Calculated properties

Crystal; Symmetry; Case; lab value; Functional; Remark; Result
Mg2SiO4; Fd-3m; -; Mg2SiO4 (forsterite, Pnma): band gap 7.8 eV; mBJ; -; "calculated widest gap near the Fermi level 7.130 eV; calculated gap between filled and empty levels 7.130 eV"
calcium fluoride; Fm-3m, No. 225; -; a = 5.45 Å; PBE; -; lattice constant a 5.511 Å
black arsenic; -; atomically thin sheet, thickness of 5 layers; -; PBE+D3(BJ); -; density of states within about 0.2 eV of the Fermi level 0.075 states/eV per atom
IrPdSi₂; Pmn2₁, No. 31; (100) facet, 5.2 Å thick layer; -; r²SCAN; -; work function 4.85 eV
Bi₂CoSe₄; R-3m, No. 166; atomically thin sheet, 1L; -; rev-vdW-DF2; -; magnetic moment 0.14 μB/atom
Ga2InP2As; Cm; neutral Ga vacancy, 30-atom cell, from the pure elements; -; PBEsol+D3(BJ); doubtful: it includes the strain energy of another functional's geometry; formation energy 3.87 eV
InO₈Sc₃Zn₂; Cm, No. 8; point defect Zr_Sc (site 3 of 3), substitution level 1/6; -; PBE; -; "calculated widest gap near the Fermi level 2.325 eV; calculated gap between filled and empty levels 0.000 eV"
hcp cesium; -; (0001) facet, 17.6 Å thick layer; Cs (bcc, Im-3m): work function 1.95 eV (298 K); PBEsol; -; work function 2.09 eV